Computed values

DFT (r2SCAN) gives a vacancy on N's site in β-Si3N4 (P63/m) (6h N site, charge +1) (remark: a lower structure may have been missed; this charge state may not be the stable one) a radial distance r from the vacancy site to each of the 2 nearest Si atoms of 1.74 Å and a separation between the vacant lattice site and its 3rd nearest silicon atom of 1.81 Å.